Simulation summary

| Formula | Case | Functional | Remark | Result |
|---|---|---|---|---|
| Si(100)-(2×1) with 0.5 ML OH and 0.5 ML H (one of each on every dimer, OH all on one side of the row) | band of the rock of CH3 bonded to C (mixed with the rock of CH3 bonded to N; C-C stretch of CH3 bonded to C; the highest in wavenumber of 3 such; 4 modes per cell) at the reacting site after the step O-H* + Hf(NEtMe)4 → O-Hf(NEtMe)3* + HNEtMe, 1.2 nm² cell | GGA-PBEsol | the product may have lower forms | intensity-weighted harmonic frequency ΣI_iω_i/ΣI_i 1053 cm^-1 |
| gaseous SiF2(SMe) | name: difluoro(methanethiolato)silicon | binary-encounter-Bethe (BEB) theory on Hartree-Fock orbitals with an ωB97M-V threshold | not checked against measurements | total cross section for ionization by electron impact at 70 eV 10.3 Å²; total cross section for ionization by electron impact at 100 eV 10.2 Å²; total cross section for ionization by electron impact at 200 eV 8.34 Å²; total cross section for ionization by electron impact at 500 eV 5.04 Å²; total cross section for ionization by electron impact at 1000 eV 3.10 Å² |
| gaseous Zr(MeCp)(NEtMe)3 | - | PBE0-D3(BJ) | - | smallest Zr-C interatomic distance, central atom to ligand 2.532 Å; maximum Zr-C distance between the central atom and its ligands 2.563 Å; smallest Zr-N interatomic distance, central atom to ligand 2.050 Å; maximum Zr-N distance between the central atom and its ligands 2.079 Å; IAO partial charge of the central Zr atom 1.35 e; Bader charge of the central Zr atom 2.32 e |
| polar Pca2₁ phase of ZrO2 with 12.5 cat.% Lu and compensating vacancies on 3.12% of O sites | stress-free, one quasi-random Zr28Lu4O62 cell, single domain, axis 1 the long one and 3 along the polarization as counted from fluorite | r2SCAN+rVV10 | not checked against measurements; uncertain, as one strain is very soft | piezoelectric tensor component d31 2.9 pm/V; piezoelectric tensor component d32 -5.2 pm/V; piezoelectric tensor component d15 -1.5 pm/V; piezoelectric tensor component d24 24.4 pm/V |